Calculated properties

| formula | symmetry | system | theory | remark | result |
|---|---|---|---|---|---|
| wurtz-stannite CdCu2SiS4 | - | Zr on the Cd site, on 1 of 4 sublattice sites | HSE06 | - | a-axis lattice constant 7.695 Å; unit-cell edge length b 6.515 Å; lattice constant c 6.217 Å; ⟨d⟩ from the doped site to its 4 NNs 2.525 Å; ΔV/V (per-atom volumes) -0.057 % |
| Hg4SiSe6 | Cc | Al on the Si site, on 1 of 4 sublattice sites | HSE06 | doubtful: a missing or small moment may come from starting with too little spin, or none | theoretical electronic gap between occupied and empty levels 0.000 eV |
| VPO5 | - | neutral vacant vanadium site in a sheet, supercell of 28 atoms | r²SCAN+D3(BJ) | doubtful | E_vac − E_CBM 7.7 eV |
| SrTl2O2 | R-3m | sheet, 2 layers | r²SCAN+D4 | - | ionization energy 5.2 eV |
| MgLaRhGe2 | I-4m2 | - | EV93 | - | density of electronic states g(E) within roughly 0.2 eV on either side of the Fermi level 0.433 states/eV per atom |
| Ga2ZnBa8 | C2/m | (110)-oriented surface, 16.4 Å thick | HSEsol | - | vacuum work function 2.3 eV |
| Ga4InAs3Sb2 | R3m | (11-20)-oriented surface, 8.4 Å thick | SG4 | doubtful: it includes the strain energy of another functional's geometry | surface energy per unit area 0.5 J m-2 |
| CdNaK2F6 | I4/m | Al on the Cd site, on 1 of 4 sublattice sites | PBEsol | doubtful: the average over energy may be far from the value at the Fermi level itself, and can even change the other way | density of electronic states g(E) within roughly 0.4 eV on either side of the Fermi level 0.517 states/eV per atom |